- ThCu6Sr5O12 (C2/m, No. 12): r2SCAN net magnetic moment 0.00 μB/atom
- La5Ga3 (I4/mcm): r2SCAN net magnetic moment 0.20 μB/atom
- HfNa5As3 (P21/c, No. 14): r2SCAN net magnetic moment 0.00 μB/atom
- Nb5W (Cmmm): B3LYP net magnetic moment 0.00 μB/atom
- AgNa5Te3 (I-4m2, No. 119): r2SCAN+rVV10 net magnetic moment 0.00 μB/atom
- PdAg2 (I4/mmm): PBEsol net magnetic moment 0.00 μB/atom
- PbNiMg (Pnma, No. 62): r2SCAN net magnetic moment 0.00 μB/atom
- VKBr6 (R-3, No. 148): r2SCAN+rVV10 net magnetic moment 0.00 μB/atom